| compound | symmetry | functional | formation energy [eV/atom] |
|---|---|---|---|
| chromium iron scandium nitride (CrFe2ScN) | P4/mmm | PBEsol | -0.3 |
| niobium cobalt boride (NbCo2B4) | Immm | BEEF-vdW | -0.5 |